Computed values

CuAu-type In₀.₅Ga₀.₅As, (Si_In + Zn_Ga) complex, alternating In and Ga (001) planes (real alloy largely random), charge state 0 by r²SCAN (remark: such values missed their lab check; one k-point can split like atoms by about 0.3 eV) => As 3d BE shift vs. defect-free bulk in the initial-state approximation (single atom 4.3 Å from the defect centre, higher-valued of 2 environments at this distance) 0.43 eV